DFT results

wüstite (FeO), -1% (001) biaxial strain by DFT-LDA -> net moment 1.85 μB per atom
Fe8Co7Ni (No. 123) by vdW-DF-cx -> net moment 2.23 μB per atom